Simulation summary

[DFT-PBEsol] trigonal Te (space group P3121), (0001) face, 10.0 Å thick: surface energy γ = 0.48 J/m2